First-principles data

Ta2B (I4/mcm), (211) surface | DFT-r2SCAN | work function: 4.49 eV